We ran HSE06 hybrid DFT on a Si–Zn defect pair (Si_Al–Zn_Al) in 2H-AlN (charge +1, spin 1/2, about C1 symmetry, nucleus: N with 3 Al at 1.90 to 1.91 Å and 1 Zn at 2.22 Å, with the most spin) and found that its isotropic ¹⁴N hyperfine coupling a is 17.8 MHz, its axial ¹⁴N hyperfine coupling b (A∥ = a + 2b) is 29.5 MHz, its quadrupole coupling eQVzz/h of ¹⁴N is 5.37 MHz, its field-gradient asymmetry η is 0.02, its net spin on the atom (in its Voronoi cell) is 0.617 electrons and its net s spin on the atom (in its PAW sphere) is 0.014 electrons.
We ran HSE06 hybrid DFT on an As–Li defect pair (As_N–Li_Ga) in wurtzite GaN (charge -1, spin 1/2, about C3v symmetry, nucleus: N with 4 Ga at 1.94 to 1.96 Å, 3.46 Å from the atom with the most spin, mean of 3 alike) and found that its isotropic ¹⁴N hyperfine coupling a is 6.01 MHz, its axial ¹⁴N hyperfine coupling b (A∥ = a + 2b) is 1.77 MHz, its quadrupole coupling eQVzz/h of ¹⁴N is 0.29 MHz, its field-gradient asymmetry η is 0.04, its net spin on the atom (in its Voronoi cell) is 0.033 electrons and its net s spin on the atom (in its PAW sphere) is 0.002 electrons.
We ran HSE06 hybrid DFT on a C–Mg defect pair (C_N–Mg_B) in BN [F-43m, no. 216] (charge +1, spin 1/2, about C1 symmetry, nucleus: N with 3 B at 1.52 to 1.53 Å and 1 Mg at 1.93 Å, with the most spin) (remark: probably depends on the cell's size) and found that its isotropic ¹⁴N hyperfine coupling a is 16.0 MHz, its axial ¹⁴N hyperfine coupling b (A∥ = a + 2b) is 21.7 MHz, its quadrupole coupling eQVzz/h of ¹⁴N is 0.87 MHz, its field-gradient asymmetry η is 0.27, its net spin on the atom (in its Voronoi cell) is 0.382 electrons and its net s spin on the atom (in its PAW sphere) is 0.011 electrons.